Calculated properties

According to PBEsol, Mg₃Sn₃Se₅Te (P3m1, No. 156) has a mean electron mass of 0.66 m_e.
According to r²SCAN+rVV10, ordered Mg₀.₂Zn₀.₈S (I4̄m2, No. 119) has a mean electron mass of 0.21 m_e.
At the PBEsol level, Ga₂PbTe₄ (Cccm, No. 66) shows a mean electron mass of 0.24 m_e.
According to WC, ordered Mg₀.₅Zn₀.₅TlF₃ (Fm3̄m, No. 225) has a mean electron mass of 0.46 m_e.
According to PBEsol, chalcopyrite zinc silicon nitride has a mean electron mass of 0.35 m_e.
According to r2SCAN, K2Al2Se3S (P1) has a mean electron mass of 0.34 m_e.
At the r2SCAN level, ZnRb₄P₂ (R3̄m, No. 166) shows a mean electron mass of 0.29 m_e.
At the LDA level, CsMg₄SbBi₂ (P4/mmm, No. 123) (remark: doubtful) shows a mean electron mass of 0.27 m_e.
According to PBEsol, SnNa₂Br₄ (Cmmm, No. 65) has a mean electron mass of 0.53 m_e.
At the r²SCAN+D3(BJ)-ATM level, FrRbTiCl6 (F-43m) (remark: doubtful) shows a mean electron mass of 2.80 m_e.
At the r2SCAN level, Be2CuAlTe4 (I-42m) shows a mean electron mass of 0.40 m_e.
At the GLLB-SC level, PdSr₂Se (R3̄m, No. 166) shows a mean electron mass of 0.27 m_e.